r2SCAN+rVV10 run on a bilayer of ZrSSe (S-Zr-Se from the bottom) midway between AbC AbC and AbC BcA stacking, sites lettered from the bottom, anions in capitals (remark: not checked against measurements) finished: energy difference ΔE from the AbC AbC configuration = 25.28 meV per unit cell, interlayer spacing d (between the facing atomic planes) = 3.208 Å, change in electrostatic potential from the bottom vacuum to the top vacuum = -142.2 mV
BEEF-vdW on rev-vdW-DF2 geometries run on bare m-HfO2(001) surface, ordered monolayer of the carboxylic acid C12H25NO2 (R-COOH → RCOO* + H*, R = 11-aminoundecyl, H* on a surface anion), 2.53 molecules/nm², 2 per cell (remark: this kind of calculation missed its lab check; such changes were mostly too negative; the surface may rebuild to a lower form; includes a rearrangement of the surface) finished: work function shift ΔΦ on coating (vacuum-level step, excluding band bending) = -1.38 eV
RPBE ΔSCF on r2SCAN+rVV10 geometries run on clean (111) surface of rhodium, C atom (in C6H18HfN3; bonded to 3 H and N; C-N 1.45 Å) of the adsorbed product of the step Hf(NMe2)4 → Hf(NMe2)3* + NMe2*, surface concentration Γ = 1.01 nm⁻² (remark: not checked against measurements; the product may have lower forms; the hole is probably overscreened in this small cell) finished: core-level C 1s binding-energy shift (relative to C bonded to 3 H and N in gaseous Hf(NMe2)4, a mean over 8 such atoms, after adding the adsorbate-free surface's work function) = -0.27 eV
r²SCAN run on 3C-SiC, Pt atom occupying a Si lattice site, μ_tot(q = 0) = 2 μB, μ_tot(q = -1) = 3 μB (remark: the spin is unsure; the carrier changes its orbital on the way; from an extrapolated curve; such barriers missed their lab check, and real ones can be far lower) finished: classical barrier to hole trapping by the defect in charge state -1, from configuration-coordinate curves = 1.38 eV
r²SCAN run on a-InGaZnO (In:Ga:Zn = 2:3:1), O atom (bonded to 1 In and 2 Ga; 2.88 Å from the defect) at an O vacancy holding two H (charge 0; as two H on metals; the missing O was bonded to 1 In and 2 Ga; nearest metals Ga at 2.0 Å, In at 2.1 Å, Ga at 2.5 Å, In at 3.0 Å and Ga at 3.4 Å) (remark: such values missed their lab check; a learned potential made the glass) finished: ¹⁷O QCC (C_Q) = 4.57 MHz, η_Q = 0.45
GGA-PBEsol run on alpha-cristobalite SiO2 (101) surface carrying 4.9 × 10¹⁴ single silanols/cm², band of the Si-O stretch of O bonded to Hf and Si (one mode per cell) at the reacting site before the step O-Hf(C5H5)(NMe2)(OH)* + H2O → O-Hf(C5H5)(OH)2* + HNMe2 (earlier: HfCp(NMe2)3 binds at O-H and loses NMe2 as HNMe2, then H2O replaces the grafted group's NMe2 with OH, releasing HNMe2), supercell cross-section 1.6 nm² (remark: not checked against measurements) finished: I_IR per cell (E ⊥ surface) = 270 km/mol
r2SCAN+rVV10 run on a single C adatom on monolayer WS2 (remark: not checked against measurements) finished: E_b of the adatom relative to the free atom (negative = bound) = -1.749 eV
r2SCAN-D4//ωB97X-D3(BJ) run on pre-reaction complex of the gas-phase ligand exchange Si(CH3)(OCH3)3 + Al(CH3)3 → Si(CH3)2(OCH3)2 + Al(CH3O)(CH3)2, total electron spin 0 (remark: not checked against measurements) finished: enthalpy relative to the separated reactants at 298 K = -81.1 kJ mol⁻¹